Computed values

Within HSE06, As substituting for Pt in A15 Mo3Pt [Pm-3n] (12.5% As) is found to have an electronic DOS in a window of about ±0.4 eV centered on the Fermi energy of 0.703 states/eV per atom. Neutral Mg_Mn in Pd3MnMg2 [P-3m1, #164] (36-atom cell) was studied in mBEEF (remark: not the ground state), where its electronic DOS in a window of about ±0.4 eV centered on the Fermi energy equals 0.395 states/eV per atom, its near-EF spin polarization equals -13.65 %, its M_tot per cell equals 23.49 Bohr magnetons and its largest local spin magnetic moment μ_spin equals 4.222 Bohr magnetons. Within r²SCAN, neutral V_As (site 3 of 3) in CuPt3Ca2As4 [P-4m2, #115] (30-atom cell) is found to have an electronic DOS in a window of about ±0.4 eV centered on the Fermi energy of 0.410 states/eV per atom. C_N (site 1 of 2) in MoNb4HfN6 [R3, #146] (16.7% C) was studied in GGA-PBEsol, where its electronic DOS in a window of about ±0.4 eV centered on the Fermi energy equals 0.292 states/eV per atom. CuAuPt4Co2 [P4mm, #99] was studied in GGA-PBEsol, where its electronic DOS in a window of about ±0.4 eV centered on the Fermi energy equals 0.974 states/eV per atom, its near-EF spin polarization equals -37.68 %, its Hill shear modulus equals 81.27 GPa, its VRH-averaged elastic modulus E equals 218.8 GPa, its elastic constant C11 equals 406.8 GPa and its elastic constant C12 equals 128.7 GPa. Within HSE06, BiRhBa2N [P4/mmm, #123] is found to have an electronic DOS in a window of about ±0.4 eV centered on the Fermi energy of 0.290 states/eV per atom. Within GGA-PBEsol, neutral In_Pd in In2PdHf [P4/mmm, #123] (32-atom cell) is found to have an electronic DOS in a window of about ±0.4 eV centered on the Fermi energy of 0.392 states/eV per atom. Within AM05, neutral Ti_Ga (site 3 of 4) in Ga9TiSc2 [P4/mmm, #123] (24-atom cell) is found to have an electronic DOS in a window of about ±0.4 eV centered on the Fermi energy of 0.513 states/eV per atom. Within optPBE-vdW, La_Pu (6-fold site) in Os3Pu5 [C2/c, #15] (1 in 20) is found to have an electronic DOS in a window of about ±0.4 eV centered on the Fermi energy of 2.720 states/eV per atom, a near-EF spin polarization of 74.67 %, a M_tot per cell of 91.94 Bohr magnetons and a largest local spin magnetic moment μ_spin of 5.003 Bohr magnetons. Within HSE06, Cl_S in ZnCu2AsS4 [I-42m, #121] (1 in 16) (remark: doubtful: the cells may differ in a second way, such as a distortion that only some of them made, so their differences needn't come from the stated change) is found to have an electronic DOS in a window of about ±0.4 eV centered on the Fermi energy of 0.132 states/eV per atom. PtSn2TiSe8 [P2/m, #10] was studied in r2SCAN+SOC, where its electronic DOS in a window of about ±0.4 eV centered on the Fermi energy equals 0.234 states/eV per atom. Neutral V_Ni (site 3 of 3) in Al2ZnNi5 [Cmmm, #65] (32-atom cell) was studied in GGA-PBEsol, where its electronic DOS in a window of about ±0.4 eV centered on the Fermi energy equals 0.468 states/eV per atom. Sb_As in In5N2PAs2 [Cm, #8] (1 in 6) was studied in AM05, where its electronic DOS in a window of about ±0.4 eV centered on the Fermi energy equals 0.059 states/eV per atom. Within r²SCAN, CuSnSb [P3m1] is found to have an electronic DOS in a window of about ±0.4 eV centered on the Fermi energy of 0.389 states/eV per atom. Nb5SeO [Cmmm] was studied in MVS, where its electronic DOS in a window of about ±0.4 eV centered on the Fermi energy equals 0.646 states/eV per atom. Hf2CrSi2 [P4/mbm] was studied in SG4, where its electronic DOS in a window of about ±0.4 eV centered on the Fermi energy equals 0.543 states/eV per atom. Mn_Ta (next to 3 Nb and 5 W) in ordered Ta0.75Nb0.25W2 [P3m1, #156] (1 in 12) was studied in r²SCAN, where its electronic DOS in a window of about ±0.4 eV centered on the Fermi energy equals 0.443 states/eV per atom. Within GGA-PBEsol, neutral C_i in Pd2V3 [I4/mmm, #139] (25-atom cell) is found to have an electronic DOS in a window of about ±0.4 eV centered on the Fermi energy of 0.874 states/eV per atom. Neutral V_Mg in Pt9RuMg2 [P4/mmm, #123] (24-atom cell) was studied in HSE06, where its electronic DOS in a window of about ±0.4 eV centered on the Fermi energy equals 0.640 states/eV per atom. Cu3Co7 [P-6m2, #187] was studied in LDA, where its electronic DOS in a window of about ±0.4 eV centered on the Fermi energy equals 1.068 states/eV per atom, its near-EF spin polarization equals -44.17 % and its largest local spin magnetic moment μ_spin equals 1.515 Bohr magnetons. Within GGA-PBEsol, Na_Mo (site 1 of 2) in MoN [P6_3/mmc, #194] (6.25% Na) is found to have an electronic DOS in a window of about ±0.4 eV centered on the Fermi energy of 0.370 states/eV per atom. Rh_Ti in Cu3Au-type Ir3Ti (1 in 8) was studied in GGA-PBEsol, where its electronic DOS in a window of about ±0.4 eV centered on the Fermi energy equals 0.735 states/eV per atom. Ga_Al (3-fold site) in Al5InSr4Ba [P-6m2, #187] (1 in 20) was studied in HISS, where its electronic DOS in a window of about ±0.4 eV centered on the Fermi energy equals 0.490 states/eV per atom. Within OFR2, Zn substituting for As (next to 6 Zr) in HfZr3Sb2As2 [P3m1] (1 in 8) is found to have an electronic DOS in a window of about ±0.4 eV centered on the Fermi energy of 0.434 states/eV per atom.